When TiCl4 adsorbate on a clean bixbyite Y2O3(111) slab (non-dissociative adsorption, θ = 0.52 nm⁻²) is calculated with r²SCAN+rVV10 (remark: not checked against measurements; at best metastable, as a reacted form is lower in r2SCAN+rVV10), the adsorption energy (negative if bound) is -3.70 eV.

We ran optB88-vdW//rev-vdW-DF2 on SiBr3Cl adsorbed on Si-terminated ZrSi2(021) (axes c < a < b) (remark: the same calculation in rev-vdW-DF2 missed its lab check) and found that its adsorption energy (negative if bound) is -0.60 eV and its formation energy (against HCl(g), SiH4(g), HBr(g) and H2(g)) is -3.72 eV.

When adsorbed HCOOH on a fluorinated wz-ZnO (10-10) surface carrying 11.9 F atoms per nm² (non-dissociative adsorption, θ = 0.75 nm⁻²) is calculated with ωB97M-V//r²SCAN+rVV10 (remark: not checked against measurements; the surface is metastable, as it has a lower form; at best metastable, as a reacted form is lower in r2SCAN+rVV10), the adsorption energy (negative if bound) is -1.14 eV.

When SiF2 adsorbed on bare Ru(0001) (coverage 0.99 per nm², intact) is calculated with r²SCAN+rVV10 (remark: this method missed its lab check), the adsorption energy (negative if bound) is -3.29 eV.

We ran RPA@PBEsol//r²SCAN+rVV10 on MoF6 precursor or gas species adsorbed on hydroxylated anatase TiO2(001), terminal OH site density 4.7/nm² (non-dissociative adsorption, θ = 0.78 nm⁻²) (remark: not checked against measurements; the real surface's reconstruction is left out; at best metastable, as a reacted form is lower in r2SCAN+rVV10) and found that its adsorption energy (negative if bound) is -1.17 eV.

We ran rev-vdW-DF2//r²SCAN+rVV10 on SiMe3(NEt2) adsorbed on hydroxylated monoclinic ZrO2(-111), with 4.5 bridging OH per nm² (non-dissociative adsorption, θ = 0.75 nm⁻²) (remark: not checked against measurements) and found that its adsorption energy (negative if bound) is -0.77 eV.

We ran RPBE//rev-vdW-DF2 on H2(ads) on Al3Ti(110) with Al termination (remark: the same calculation in rev-vdW-DF2 missed its lab check) and found that its adsorption energy (negative if bound) is 0.01 eV.

We ran r²SCAN+rVV10//rev-vdW-DF2 on surface-bound SiHCl3 on silicon-terminated C54-TiSi2(111) (remark: the same calculation in rev-vdW-DF2 missed its lab check; an adsorbed state has a lower form, perhaps behind a barrier; a pose with a barely broken bond is lower; some starts fell apart, so it may be short-lived) and found that its adsorption energy (negative if bound) is -0.38 eV and its formation energy (against HCl(g), SiH4(g) and H2(g)) is -2.91 eV.

When Hf(OMe)4 adsorbed on 4H-SiC(0001), with one OH on each top Si atom (non-dissociative adsorption, θ = 1.02 nm⁻²) is calculated with HSE06-D3//r²SCAN+rVV10 (remark: not checked against measurements; an idealized termination; counts from the monomer, though the vapour can be largely dimers), the adsorption energy (negative if bound) is -1.69 eV.

We ran ωB97M-V//r²SCAN+rVV10 on HfCl4 adsorption on SH- and H-covered Ge(100)-2×1, one SH and one H per dimer, all SH on the same side of the row (non-dissociative adsorption, θ = 0.78 nm⁻²) (remark: not checked against measurements) and found that its adsorption energy (negative if bound) is -1.03 eV.

We ran ωB97M-V//r²SCAN+rVV10 on SiH2(NEt2)2 adsorbed on amorphous HfO2 with 6.7 OH per nm² (coverage 0.42 per nm², intact) (remark: not checked against measurements; one small patch, and a learned potential made the glass) and found that its adsorption energy (negative if bound) is -1.44 eV.

When AlMe2Cl on the (100) face of bare TiC (non-dissociative adsorption, θ = 0.82 nm⁻²) is calculated with vdW-DF2 (remark: the same calculation in r2SCAN+rVV10 missed its lab check; counts from the monomer, though the vapour can be largely dimers), the adsorption energy (negative if bound) is -1.33 eV.

When SiMe3(NMe2) adsorbed on amorphous Al2O3 with 7.2 OH per nm² (non-dissociative adsorption, θ = 0.90 nm⁻²) is calculated with HSE06-D3//r²SCAN+rVV10 (remark: not checked against measurements; one small patch, and a learned potential made the glass; the surface is metastable, as it has a lower form), the adsorption energy (negative if bound) is -1.15 eV.

We ran r²SCAN+rVV10 on SiCl4 adsorbed on the clean Ti(0001) surface (non-dissociative adsorption, θ = 0.84 nm⁻²) (remark: this method missed its lab check; the slab's magnetism is unchecked; the slab's magnetism is probably much exaggerated; at best metastable, as a reacted form is lower in r2SCAN+rVV10) and found that its adsorption energy (negative if bound) is -0.50 eV.

When tricarbonyl(1,3-cyclohexadiene)ruthenium adsorbed on amorphous SiO2 with 2.1 OSiMe3 and 2.1 OH per nm² (non-dissociative adsorption, θ = 0.69 nm⁻²) is calculated with RPBE-D3//r²SCAN+rVV10 (remark: not checked against measurements; one small patch, and a learned potential made the glass; the surface is metastable, as it has a lower form), the adsorption energy (negative if bound) is -0.76 eV.

When atomic F adsorbed on Ir(111) precovered with 13.6 F per nm² (1.03 nm² cell) is calculated with r²SCAN+rVV10//rev-vdW-DF2 (remark: the same calculation in rev-vdW-DF2 missed its lab check on clean surfaces), the adsorption energy (negative if bound) is -3.45 eV and the change in adsorption energy from the clean surface (positive if weaker) is 0.07 eV.

We ran r²SCAN+rVV10//rev-vdW-DF2 on Al(C2H5)2(acac) adsorbed on Al-terminated RuAl(100) (acac: acetylacetonate) (remark: the same calculation in rev-vdW-DF2 missed its lab check) and found that its adsorption energy (negative if bound) is -2.73 eV and its formation energy (against Al(s), CH4(g), H2O(g) and H2(g)) is 4.41 eV.

We ran r²SCAN+rVV10 on benzene adsorbed on Mo(110), with half a layer of O in threefold hollows (2×1) (non-dissociative adsorption, θ = 0.89 nm⁻²) (remark: not checked against measurements) and found that its adsorption energy (negative if bound) is -0.75 eV.

When Ni(iPr-amd)2 adsorbed on Ni/Si-terminated NiSi(111) (iPr-amd: N,N'-diisopropylacetamidinate) is calculated with optB88-vdW//rev-vdW-DF2 (remark: the same calculation in rev-vdW-DF2 missed its lab check), the adsorption energy (negative if bound) is -3.80 eV and the formation energy (against Ni(s), CH4(g), NH3(g) and H2(g)) is 10.87 eV.

We ran rev-vdW-DF2//r²SCAN+rVV10 on β-Si3N4(0001) with 6.0 F and 6.0 NH per nm² and adsorbed WCl5 (non-dissociative adsorption, θ = 0.67 nm⁻²) (remark: not checked against measurements) and found that its adsorption energy (negative if bound) is -0.47 eV.

We ran rev-vdW-DF2 on SiCl4 on O-terminated TiN(111), with 1 ML O in the next-layer N sites and 1/3 of the O atoms capped by H (non-dissociative adsorption, θ = 1.08 nm⁻²) (remark: not checked against measurements; an idealized termination) and found that its adsorption energy (negative if bound) is -0.46 eV.

When Al(C2H5)Br2 adsorbed on an aluminum-terminated γ-TiAl(110) slab is calculated with optB88-vdW//rev-vdW-DF2 (remark: the same calculation in rev-vdW-DF2 missed its lab check), the adsorption energy (negative if bound) is -1.88 eV and the formation energy (against Al(s), HBr(g), CH4(g) and H2(g)) is -2.87 eV.

When adsorbed SiCl2 on Co/Si-terminated CoSi(100) is calculated with RPBE//rev-vdW-DF2 (remark: the same calculation in rev-vdW-DF2 missed its lab check), the adsorption energy (negative if bound) is -1.55 eV and the formation energy (against HCl(g), SiH4(g) and H2(g)) is -1.64 eV.

When CH2F2 adsorbed on the clean Cu(111) surface (non-dissociative adsorption, θ = 1.14 nm⁻²) is calculated with vdW-DF2 (remark: the same calculation in r2SCAN+rVV10 missed its lab check), the adsorption energy (negative if bound) is -0.19 eV.